First-principles data

r2SCAN+rVV10 predicts that the (100) surface of Nd3InS6 [Pnnm] (remark: may be polar) has a surface formation energy of 1.13 J m-2.
DFT (r2SCAN) predicts that Sc2FeSi2 [C2/m] has a shear modulus G of 79 GPa and a modulus of elasticity in tension of 191 GPa.
DFT (r2SCAN) gives Ga3AlN4 [No. 6] a crystallographic density D_x of 5.44 g cm⁻³, a formation energy ΔE_cp relative to the most competing phases of 4 meV/atom and a crystal binding energy relative to isolated atoms of 4.78 eV/atom.
r2SCAN+rVV10 gives LiIn4AlSe8 [P-42m] an enthalpy of formation of -0.82 eV/atom.
DFT-PBEsol gives LaHg2Bi [No. 225] a crystallographic density D_x of 11.59 g cm⁻³, a formation energy ΔE_cp relative to the most competing phases of 66 meV/atom and an electronic density of states at the Fermi level N(E_F) of 0.42 per eV per atom.
Boltzmann equation in r2SCAN gives MgRuO4 [P2/c] a wave-like tunneling fraction of the lattice thermal conductivity at 300 K from the Boltzmann transport equation with r2SCAN of 4.56 % and an average phonon linewidth-to-frequency ratio at 300 K from the Boltzmann transport equation with r2SCAN of 1.91 %.
r2SCAN+U gives WMoO4 [Cmmm] a frequency of the lowest-lying optical mode of 84 1/cm.
DFT (r2SCAN) predicts that ZnBe2Te3 [Imm2] has an enthalpy of formation of -0.49 eV/atom.
DFT (r2SCAN) gives SbTe [No. 164] a degree of current spin polarization (negative when minority-spin dominated) of 0.00 %, a minimum plasma frequency over all directions of 0.28 eV, a plasma frequency maximized over polarization directions of 0.51 eV, a minimum ρλ over the transport axes of 840.0 10⁻¹⁶ Ω m², a √⟨v_F²⟩ of 3.98 10⁵ m/s and an ω_p (E ∥ a) of 0.51 eV.
DFT (r2SCAN) predicts that Mg2Zr5O12 [No. 2] has a lattice contribution to the thermal conductivity at 300 K, maximized over direction (Boltzmann equation, r2SCAN functional) of 2.91 W/mK.
r2SCAN with the coupling to phonons predicts that Ti4N3 [R-3m] has a r2SCAN electronic specific heat coefficient γ, including any spin-orbit correction of 11.27 mJ/(mol K²).
r2SCAN+rVV10 gives Bi6MoO12 [No. 148] a magnetic moment of 0.00 Bohr magnetons per atom.
AMSET without the carriers' screening of phonons (r2SCAN's bands fitted to HSE06's, with spin-orbit coupling) predicts that wurtz-stannite AgCd2GaS4 has an AMSET electron drift mobility at T = 600 K of 79 cm²/Vs, a peak n-type thermoelectric power factor S²σ at 600 K from AMSET of 3.5 μW/(cm K²), a Seebeck coefficient calculated with AMSET at 600 K and an electron concentration of 10¹⁹ cm⁻³ of -183 μV/K, a peak n-type ZT at 600 K with an assumed lattice thermal conductivity of 0.18, an AMSET electron mobility along the second-best axis at 600 K of 77 cm²/Vs and an intrinsic electron–polar-phonon scattering rate at 600 K of 104.2 per ps.
DD-r2SCANH with spin-orbit coupling gives In2TeO6 [P321] a calculated electronic band gap of 4.36 eV.
r2SCAN+rVV10 predicts that the (001) facet of LaBiTe [No. 62] has a surface formation energy of 0.72 J m-2.
DFT (r2SCAN) gives the (10-11) facet of AlB2-type VB2 a surface formation energy of 2.15 J m-2.
DFT (r2SCAN) predicts that SmN [No. 225] has an enthalpy of formation of -1.73 eV/atom. Experiment gives SmN (Fm-3m) a formation enthalpy of -330 kJ/mol (rock salt).
hybrid DFT (HSE06) predicts that Al2GeTe [No. 122] has a BTE-calculated a-axis lattice thermal conductivity κ_L at T = 300 K at the HSE06 level of 23.01 W/mK, a lattice contribution to the thermal conductivity along b at 300 K (Boltzmann transport, HSE06 hybrid functional) of 23.01 W/mK, a lattice thermal cond. κ_latt ∥ c (T = 300 K, HSE06, Boltzmann eq.) of 21.37 W/mK, a phonon mean free path at 50% cumulative lattice thermal conductivity at 300 K (BTE, HSE06) of 377.3 nm, an isotopically pure mean κ_L at 300 K (HSE06, BTE) of 23.68 W/mK and a 4-phonon scattering normalised by total scattering for heat-transporting modes at 300 K (phonon Boltzmann equation, HSE06 hybrid DFT) of 9.2 %.
DFT (r2SCAN) gives Co5Al3 [No. 123] a shear modulus G of 113 GPa and a modulus of elasticity in tension of 282 GPa.
DFT (r2SCAN) gives enargite-type Cu3PS4 an electron-phonon coupling strength calculated with r2SCAN at a hole concentration of 0.05 per atom of 0.162, a r2SCAN ω_ln for hole doping of 0.05 per atom of 20.1 meV, a superconducting critical temperature T_c at a hole doping of 0.05 per atom (anisotropic theory, r2SCAN) of 0.0 K and a superconducting critical temperature T_c at a hole concentration of 0.05 per atom in r2SCAN of 0.0 K.
hybrid DFT (HSE06) predicts that SnGe2O6 [C2/c] has a magnetic moment of 0.00 Bohr magnetons per atom.
DFT-PBEsol predicts that the (101) surface of ZrPdSb [Pnma] has a work function Φ of 3.77 eV.
DFT (r2SCAN) predicts that the (011) surface of Ca2TiO4 [Pbam] has a surface formation energy of 1.07 J m-2.
Slack's formula on r2SCAN's elastic constants predicts that ScInN2 [No. 26] has a κ_lat at 300 K from Slack's equation of 4.4 W/mK.
HSEsol gives MgTiN2 [No. 166] an ion-clamped dielectric constant of 8.58, a lowest zone-center optical phonon frequency of 65 1/cm, an ω_max(Γ) with LO–TO splitting of 754 1/cm and a mean polar phonon frequency of 66 1/cm.
r2SCAN+rVV10 predicts that La2AuP2O [No. 12] has an enthalpy of formation of -1.97 eV/atom.
DFT (r2SCAN) gives Y3MgIn2 [No. 164] a magnetic moment of 0.00 Bohr magnetons per atom.
r2SCAN+U gives the (100) surface of YMoO3 [Pnma] a surface formation energy of 1.65 J m-2.
r2SCAN+rVV10 gives V3Te2 [No. 139] an imaginary part of the interband dielectric function averaged over 800–2500 nm of 25.2, a mean absorption cross section per unit volume of a small sphere in water at wavelengths from 700 to 1350 nm of 3.8 μm² per μm³ and a mean absorption cross section per unit volume of a small sphere in water at wavelengths from 400 to 700 nm of 11.9 μm² per μm³.
DFT (r2SCAN) predicts that Mg3Pt12Sb [No. 123] has an enthalpy of formation of -0.53 eV/atom.
hybrid DFT (HSE06) gives LaAs2 [No. 14] a calculated electronic band gap of 0.44 eV.
DFT (r2SCAN) predicts that GaAlSb2 [No. 160] has a maximum over directions of the r2SCAN lattice thermal conductivity (LTC) at 300 K of 42.22 W/mK.